Calculated properties

Formula & Space group & System & Theory & Remark & Result \\
\hline
Cu & No. 225 & Ni–vacancy pair moving on the Cu sublattice, path: the lowest for long-range travel & RPBE & a rival form or path lies close; the same calculation in PBEsol missed its lab check & migration volume (positive if pressure raises the barrier) 1.9 Å^3; minimum ∂E_m/∂ε_biax over orientations, (111) plane, tensile strain positive -21 meV/%; strain derivative of the migration barrier for biaxial strain in the (111) plane (tensile positive), maximum over orientations -18 meV/%; lowest (signed) strain coefficient of the migration energy among orientations, under uniaxial tension along [100] -57 meV/%; maximum strain derivative of the migration barrier over orientations, uniaxial stress along [100] (tensile strain positive) 25 meV/% \\
4H-SiC & No. 186 & Mo_{i} diffusion, path: the lowest for long-range travel within one plane, charge +1 & HSE06 & a rival form or path lies close; not checked against measurements & migration volume (positive if pressure raises the barrier) 4.9 Å^3 \\
ordered Hf0.5Zr0.5O2 & No. 7 & Ge_{i} diffusion, an ordered alloy, path: the lowest for long-range travel along one line, charge +4 & r2SCAN & a rival form or path lies close; not checked against measurements & migration volume (positive if pressure raises the barrier) -3.3 Å^3; ∂E_m/∂ε_biax in the (001) plane, tensile strain positive 114 meV/%; strain coefficient of the migration energy under uniaxial tension along [100] 56 meV/% \\
baddeleyite-type HfO2 & - & B_{i} diffusion, path: the lowest for long-range travel along one line, charge +3 & PBEsol & a rival form or path lies close; not checked against measurements & migration volume (positive if pressure raises the barrier) -5.6 Å^3; ∂E_m/∂ε_biax in the (001) plane, tensile strain positive -83 meV/%; strain coefficient of the migration energy under uniaxial tension along [100] 34 meV/% \\
ZnGaInO4 & No. 10 & S_{i} diffusion, with its cations ordered, path: the lowest for long-range travel along one line, charge 0 & PBEsol & a rival form or path lies close; not checked against measurements & migration volume (positive if pressure raises the barrier) 1.1 Å^3; ∂E_m/∂ε_biax in the (001) plane, tensile strain positive 57 meV/%; strain coefficient of the migration energy under uniaxial tension along [100] 132 meV/% \\
Rh & No. 225 & Zn–vacancy pair moving on the Rh sublattice, path: the lowest for long-range travel & RPBE & a rival form or path lies close; the same calculation in PBEsol missed its lab check & migration volume (positive if pressure raises the barrier) 2.2 Å^3; minimum ∂E_m/∂ε_biax over orientations, (111) plane, tensile strain positive -63 meV/%; strain derivative of the migration barrier for biaxial strain in the (111) plane (tensile positive), maximum over orientations -43 meV/%; lowest (signed) strain coefficient of the migration energy among orientations, under uniaxial tension along [100] -100 meV/%; maximum strain derivative of the migration barrier over orientations, uniaxial stress along [100] (tensile strain positive) 30 meV/% \\
α-Al2O3 & No. 167 & Ga_{i} diffusion, path: the lowest for long-range travel, charge +1 & HSE06 & a rival form or path lies close; not checked against measurements & migration volume (positive if pressure raises the barrier) -0.5 Å^3; ∂E_m/∂ε_biax in the (001) plane, tensile strain positive 23 meV/%; lowest (signed) strain coefficient of the migration energy among orientations, under uniaxial tension along [100] -49 meV/%; maximum strain derivative of the migration barrier over orientations, uniaxial stress along [100] (tensile strain positive) 50 meV/% \\
Nb & No. 229 & O_{i} diffusion, path: the lowest for long-range travel & r2SCAN & an unconfirmed saddle; the same calculation in PBEsol missed its lab check & migration volume (positive if pressure raises the barrier) 3.1 Å^3; minimum ∂E_m/∂ε_biax over orientations, (110) plane, tensile strain positive -33 meV/%; strain derivative of the migration barrier for biaxial strain in the (110) plane (tensile positive), maximum over orientations 19 meV/%; lowest (signed) strain coefficient of the migration energy among orientations, under uniaxial tension along [100] -29 meV/%; maximum strain derivative of the migration barrier over orientations, uniaxial stress along [100] (tensile strain positive) 27 meV/% \\
zinc-blende GaAs & F-43m & Sn migration by the vacancy mechanism, path: the lowest for long-range travel, on Ga's site, paired with a vacancy of Ga, charge -2 & HSE06 & a rival form or path lies close; the same calculation in r2SCAN missed its lab check & migration volume (positive if pressure raises the barrier) 1.7 Å^3; minimum ∂E_m/∂ε_biax over orientations, (001) plane, tensile strain positive -60 meV/%; strain derivative of the migration barrier for biaxial strain in the (001) plane (tensile positive), maximum over orientations 79 meV/%; lowest (signed) strain coefficient of the migration energy among orientations, under uniaxial tension along [110] -30 meV/%; maximum strain derivative of the migration barrier over orientations, uniaxial stress along [110] (tensile strain positive) 54 meV/% \\
monoclinic Ga2O3 & - & Zr–vacancy pair moving on the Ga sublattice, path: the lowest for long-range travel along one line, charge -2 & HSE06 & depends on the cell's size; a rival form or path lies close; not checked against measurements & migration volume (positive if pressure raises the barrier) 1.9 Å^3; ∂E_m/∂ε_biax in the (001) plane, tensile strain positive 114 meV/%; strain coefficient of the migration energy under uniaxial tension along [100] 90 meV/% \\
Mo & Im-3m & Re migration by the vacancy mechanism, path: the lowest for long-range travel, on Mo's site, paired with a vacancy of Mo & PBEsol & a rival form or path lies close; this method missed its lab check & migration volume (positive if pressure raises the barrier) -0.1 Å^3; minimum ∂E_m/∂ε_biax over orientations, (110) plane, tensile strain positive -25 meV/%; strain derivative of the migration barrier for biaxial strain in the (110) plane (tensile positive), maximum over orientations 29 meV/%; strain coefficient of the migration energy under uniaxial tension along [100] 1 meV/% \\
hcp Co & - & B_{i} diffusion, path: the lowest for long-range travel within one plane & PBEsol & the same calculation in RPBE missed its lab check & migration volume (positive if pressure raises the barrier) 1.3 Å^3; ∂E_m/∂ε_biax in the (001) plane, tensile strain positive 51 meV/%; lowest (signed) strain coefficient of the migration energy among orientations, under uniaxial tension along [100] 11 meV/%; maximum strain derivative of the migration barrier over orientations, uniaxial stress along [100] (tensile strain positive) 17 meV/% \\